Ba2DyCu4O8 (Cmmm): theory against experiment

### Debye temperature
| source | value | notes |
|---|---|---|
| r2SCAN | 385 K | calculated |
| expt. | 445 K | Dy124, calorimetric, effective value at 100 K, specific heat |